Cl$_3$H$_4$NSn [R3], at 1.5 GPa
functional: LDA
remark: without LO-TO splitting
top optical phonon: 3264 cm⁻¹

Cu$_3$Ni$_3$Pt$_2$ [Fmmm]
functional: rev-vdW-DF2
volume: 12 Å³ per atom